Relaxed structures from a DFT study of the aqueous cleavage of the Sc-O bond of ScCl2(H2O)-OSc(OH)2(H2O) (a cluster model of Sc2O3) by HF with H3O⁺; 3 further explicit waters, its parts already together

They can include metastable forms and fragments. Learned potentials proposed many of the starting structures.

The products' complex (2 Cl, 1 F, 16 H, 9 O and 2 Sc atoms, charge +1, singlet), relaxed in B3LYP-D4 in a continuum of water:
30
pbc="F F F"
O -1.776 -0.792 -0.212
Sc 0.048 -1.349 -1.415
O -1.553 -1.927 -2.885
O 1.208 -0.874 0.181
O 1.355 -1.821 -2.754
Sc -0.162 2.267 1.723
O -0.224 -3.383 -0.591
Cl 0.215 4.627 1.272
Cl -2.061 2.422 3.241
F -1.242 1.845 0.125
O -0.117 0.755 -2.041
O -0.005 0.136 2.254
O 1.577 1.706 0.482
O 1.318 2.475 3.373
H -2.667 -1.003 -0.531
H -1.331 -1.956 -3.83
H 2.455 1.926 0.83
H 1.984 -1.416 0.387
H 1.715 1.667 3.74
H -0.718 -4.04 -1.108
H 1.582 0.719 0.277
H -0.478 1.339 -1.333
H -0.523 -3.481 0.327
H 0.694 1.179 -2.363
H 0.43 -0.4 1.514
H -0.82 -0.327 2.501
H -1.787 0.16 0.034
H 1.306 -2.012 -3.7
H 2.031 3.133 3.332
H -2.455 -1.575 -2.829

An intermediate (2 Cl, 1 F, 16 H, 9 O and 2 Sc atoms, charge +1, singlet), relaxed in B3LYP-D4 in a continuum of water:
30
pbc="F F F"
O 0.63 2.516 -0.3
Sc 0.03 0.556 -1.195
O -1.916 0.883 -0.25
O -0.407 -1.184 -1.997
O 0.714 -0.3 0.538
Sc -0.253 -1.76 1.729
O 1.935 0.77 -2.243
Cl -0.805 -3.726 3.112
Cl -0.178 -0.112 3.616
F -2.079 -1.298 1.2
O -0.815 1.775 -2.853
O 1.858 -2.429 2.048
O -0.242 -2.962 -0.114
O -1.031 2.435 1.839
H 0.565 3.323 -0.835
H -1.826 1.554 0.468
H 1.327 0.255 1.044
H -0.888 -1.392 -2.809
H -0.309 -2.356 -0.927
H 2.39 -0.007 -2.608
H 0.531 -3.53 -0.254
H -1.78 1.86 -2.924
H 2.625 1.373 -1.922
H -0.487 1.651 -3.759
H 2.543 -2.19 1.403
H 2.08 -3.313 2.378
H 0.127 2.687 0.536
H -1.413 3.146 2.377
H -0.777 1.724 2.466
H -2.149 0.051 0.238

An intermediate (2 Cl, 1 F, 16 H, 9 O and 2 Sc atoms, charge +1, singlet), relaxed in B3LYP-D4 in a continuum of water:
30
pbc="F F F"
O -2.33 -1.457 -1.048
Sc -0.511 -1.534 0.243
O -1.774 -0.628 1.822
O 1.127 -1.18 1.383
O -0.506 0.753 -0.424
Sc 0.821 2.381 0.688
O 0.647 -1.799 -1.602
Cl -1.326 3.511 0.995
Cl 1.441 3.367 -1.494
F 1.909 3.503 1.766
O -0.829 -3.393 0.592
O 0.429 1.072 2.426
O 2.34 0.842 0.274
O 0.486 0.608 -2.878
H -2.802 -0.633 -1.252
H -2.679 -0.358 1.597
H 2.627 0.702 -0.641
H 1.603 -1.891 1.836
H -1.419 1.09 -0.385
H 0.766 -1.007 -2.178
H 2.037 -0.052 0.628
H -1.456 -4.046 0.256
H 1.512 -2.234 -1.537
H -0.064 0.702 -3.671
H 0.729 1.368 3.3
H 0.789 0.142 2.264
H -3.009 -2.145 -0.959
H -0.261 0.759 -1.395
H 1.047 1.407 -2.841
H -1.345 0.15 2.234

An intermediate (2 Cl, 1 F, 16 H, 9 O and 2 Sc atoms, charge +1, singlet), relaxed in B3LYP-D4 in a continuum of water:
30
pbc="F F F"
O 2.355 -0.916 1.49
Sc 0.16 -0.869 1.085
O -1.377 2.383 1.02
O 0.129 -2.604 2.41
O 0.613 0.72 -0.486
Sc -1.012 2.373 -1.114
O -0.042 0.63 2.366
Cl 0.946 3.842 -0.851
Cl -0.627 1.796 -3.508
F -2.348 3.69 -1.41
O -1.749 -1.116 0.63
O 0.83 -2.292 -0.52
O -2.375 0.683 -1.092
O 1.323 -0.595 -2.648
H 2.815 -0.137 1.842
H -2.301 2.365 1.314
H -2.144 -1.963 0.38
H 0.868 -2.766 3.02
H 2.225 -0.476 -2.986
H 1.346 1.273 -0.154
H 0.692 1.046 2.841
H -2.176 -0.059 -0.415
H -2.551 0.247 -1.939
H -0.683 -2.836 2.89
H 0.983 -1.896 -1.407
H 0.276 -3.076 -0.661
H 2.97 -1.344 0.874
H 0.976 0.281 -1.317
H 0.74 -0.109 -3.265
H -0.863 1.727 1.611

The products' complex (2 Cl, 1 F, 16 H, 9 O and 2 Sc atoms, charge +1, singlet), relaxed in B3LYP-D4 in a continuum of water:
30
pbc="F F F"
O -0.706 1.985 -3.059
Sc 0.396 0.724 -1.549
O -0.642 1.948 -0.088
O -1.01 -0.67 -1.503
O 1.648 -0.14 -0.279
Sc -1.23 -0.994 2.608
O -0.357 -2.944 3.29
Cl -3.398 -1.95 3.252
Cl -0.73 0.101 4.758
F -1.925 0.589 1.695
O 1.36 -0.046 -3.381
O 0.848 -0.566 2.121
O -1.213 -1.977 0.686
O 1.827 2.431 -1.772
H -1.559 2.372 -2.803
H -0.151 2.662 0.35
H 1.18 -0.402 1.165
H -1.86 -0.607 -1.962
H -1.142 -1.468 -0.202
H 0.594 -2.977 3.483
H -0.731 -2.811 0.581
H 2.248 0.266 -3.622
H -0.793 -3.466 3.983
H 1.353 -1.002 -3.548
H 2.613 -0.124 -0.333
H 1.331 0.042 2.699
H -0.826 1.642 -3.959
H 2.465 2.642 -1.071
H 1.558 3.277 -2.163
H -1.148 1.464 0.622

The reactants' complex (2 Cl, 1 F, 16 H, 9 O and 2 Sc atoms, charge +1, singlet), relaxed in B3LYP-D4 in a continuum of water:
30
pbc="F F F"
O 0.952 0.217 -2.418
Sc -0.126 1.236 -0.8
O 1.722 2.497 -0.608
O -1.835 0.327 -1.24
O 0.686 -0.196 0.436
Sc 0.286 -2.221 0.642
O -0.758 -1.579 2.408
Cl -0.084 -4.531 1.363
Cl 1.466 -2.763 -1.502
F -1.502 0.755 2.74
O -0.83 2.251 0.932
O -0.663 2.899 -2.128
O -1.553 -2.068 -0.442
O 2.19 -2.294 1.762
H 1.155 -0.732 -2.24
H 2.558 2.16 -0.969
H 1.25 0.175 1.132
H -1.747 -1.118 -0.796
H -2.702 0.699 -1.023
H -1.079 -0.609 2.55
H -1.744 -2.686 -1.165
H -1.139 1.64 1.721
H -1.341 -2.167 2.909
H -1.459 2.984 0.853
H -0.2 3.752 -2.136
H -1.569 3.063 -2.436
H 0.612 0.261 -3.327
H 2.602 -3.138 2.007
H 2.915 -1.695 1.519
H 1.938 2.884 0.256
